Calculated properties

r2SCAN meta-GGA predicts that CeTl (No. 47) has an E_f of -0.43 eV atom⁻¹.
r2SCAN meta-GGA gives antiperovskite Sc3InN (Pm-3m) an E_f of -1.27 eV atom⁻¹.
r2SCAN+rVV10 predicts that Cs₂LiYI₆ (No. 225) has an E_f of -1.67 eV atom⁻¹.
HSE06 hybrid DFT predicts that β-K2CO3 (C2/c) has an E_f of -1.82 eV atom⁻¹. When K2CO3 (monoclinic, P21/c) is measured, the formation enthalpy is -1150 kJ/mol.
r2SCAN+rVV10 gives KGaGe (No. 194) an E_f of -0.28 eV atom⁻¹.
r2SCAN+rVV10 gives Hg₃BeTe₄ (No. 215) an E_f of -0.21 eV atom⁻¹.
r2SCAN meta-GGA gives FeBi₂ (No. 58) an E_f of 0.31 eV atom⁻¹.
r2SCAN meta-GGA predicts that Cs₃BiF₆ (No. 225) has an E_f of -2.79 eV atom⁻¹.
r2SCAN meta-GGA gives NaAgCdS2 (P3m1) an E_f of -0.75 eV atom⁻¹.
r2SCAN meta-GGA predicts that Zr2AgH2 (I4/mmm) has an E_f of -0.34 eV atom⁻¹.
r2SCAN meta-GGA gives CeIn (Pmmm) an E_f of -0.54 eV atom⁻¹.
r2SCAN+rVV10 gives K₄ZnAs₂ (No. 166) an E_f of -0.57 eV atom⁻¹.
r2SCAN meta-GGA predicts that CaBeGe (P-6m2) has an E_f of -0.48 eV atom⁻¹.
r2SCAN meta-GGA gives L10 TiGa (No. 123) an E_f of -0.53 eV atom⁻¹.
r2SCAN+rVV10 gives Ca₂SbCl (No. 166) an E_f of -1.74 eV atom⁻¹.
r2SCAN meta-GGA gives cubic MgZrF₆ an E_f of -3.97 eV atom⁻¹.
r2SCAN+rVV10 predicts that Cs₂KYI₆ (No. 225) has an E_f of -1.70 eV atom⁻¹.
DFT (PBEsol) gives Au₂TiAl (No. 225) an E_f of -0.48 eV atom⁻¹.
HSE06+D3 gives half-Heusler LiCdSb an E_f of -0.44 eV atom⁻¹.
r2SCAN meta-GGA predicts that Nb3GeN (Cmcm) has an E_f of -0.84 eV atom⁻¹.
HSE06 hybrid DFT gives KTlO₂ (No. 166) an E_f of -0.97 eV atom⁻¹.
r2SCAN+rVV10 gives Tl₂CdSnTe₄ (No. 121) an E_f of -0.38 eV atom⁻¹.
BEEF-vdW gives LaCuCdP₂ (No. 156) an E_f of -0.72 eV atom⁻¹.
r2SCAN+rVV10 predicts that K4BeBi2 (R-3m) has an E_f of -0.38 eV atom⁻¹.